elpasolite Cs2NaInCl6(110) slab, thickness t = 11.1 Å
functional: r2SCAN
surface energy: 0.24 J/m²

Sb2Te3 (R-3m), sheet, 1 layer
functional: PBE+D3
cleavage energy Ecl: 0.38 J/m²